First-principles data

[r²SCAN+rVV10] SrPtH2Cl8 (space group P-1): electrons per atom (filled shells, Pt 5d) = 8.0, band centre from the valence band top (filled shells, Pt 5d) = -3.57 eV, electrons per atom (filled shells, H 1s) = 0.5, band centre from the valence band top (filled shells, H 1s) = -5.65 eV, electrons per atom (filled shells, Cl 3p) = 5.4, band centre from the valence band top (filled shells, Cl 3p) = -2.16 eV
[DFT-r2SCAN] Ni9ZnSi2 (space group P4/mmm, no. 123): reflectance (450 nm) = 63 %, reflectance (550 nm) = 67 %, reflectance (633 nm) = 68 %, reflectance (650 nm) = 68 %
[DFT-r2SCAN] NaLiMgO2 (space group P3m1, no. 156): energy above hull = 37 meV/atom, cohesive energy = 4.16 eV/atom, density = 2.64 g/cm³
[r²SCAN+U] BaZnCoF6 (space group C2/c, no. 15): electron density of states mass = 30 m_e, effective density of conduction states at 300 K = 4e+21 per cm³, distance to the next conduction band of its spin = 0.00 eV, distance to the conduction bottom of the other spin = 0.14 eV, hole density of states mass = 20 m_e, effective density of valence states at 300 K = 2.2e+21 per cm³
[DFT-r2SCAN] Ti2TaAl3 (space group Cmmm, no. 65) (remark: metallic, and in good metals electrons carry most of the heat): electronic thermal conductivity by Wiedemann Franz at 300 K = 40 W/(m K), bulk over shear modulus = 1.65, longitudinal sound speed = 6.34 km/s, transverse sound speed = 3.67 km/s, mean sound speed = 4.07 km/s, Debye temperature = 480 K, minimum lattice thermal conductivity = 1.2 W/(m K)
[DFT-r2SCAN] La2Cu7Ga3 (space group P2/m, no. 10): electrons per atom (filled shells, Ga 4s) = 1.2, band centre from the Fermi level (filled shells, Ga 4s) = -6.69 eV, electrons per atom (filled shells, Ga 4p) = 2.6, band centre from the Fermi level (filled shells, Ga 4p) = -3.12 eV
[DFT-r2SCAN] MnRhTe (space group F-43m, no. 216): states at Fermi level with spin-orbit coupling = 0.44 per eV per atom
[DFT-r2SCAN] CaCu2In3 (space group Cmcm, no. 63): permittivity at 633 nm (ε1) = -7.0, permittivity at 633 nm (ε2) = 37
[DFT-r2SCAN] PtO(PO4) (space group C2/c, no. 15): elastic constant (C44) = 41.1 GPa, elastic constant (C55) = 139 GPa, elastic constant (C66) = 47.1 GPa, elastic constant (C15) = 98.9 GPa, elastic constant (C25) = -5.0 GPa, elastic constant (C35) = -19.0 GPa
[DFT-r2SCAN] Y6SiSe2S3 (space group C2/m, no. 12): resistivity times mean free path along worst axis = 22.2 ×10⁻¹⁶ Ω m²
[DFT-r2SCAN] Pd9AuSn2 (space group P4/mmm): interband ε2 (3 eV) = 11, interband ε2 (5 eV) = 5.9
[DFT-r2SCAN] Mg4Ni3Rh (space group R-3m, no. 166): permittivity at 633 nm (ε1) = -11, permittivity at 633 nm (ε2) = 13
[DFT-r2SCAN] Sc4Pt2Sn (space group P63/mmc, no. 194): nearest neighbours (Sc–Pt) = 2.67 Å, nearest neighbours (Sc–Sn) = 2.75 Å
[DFT-r2SCAN] KBiCu2F8 (space group I422, no. 97): volume = 14.2 Å³ per atom
[DFT-r2SCAN] Ca3AlSi3 (space group C2/m, no. 12): absorption of a small sphere in water (400 to 700 nm) = 12 μm²/μm³, absorption of a small sphere in water (700 to 1350 nm) = 6.1 μm²/μm³
[DFT-r2SCAN] YRh6As4 (space group P-6m2, no. 187): permittivity at 633 nm (ε1) = 11, permittivity at 633 nm (ε2) = 22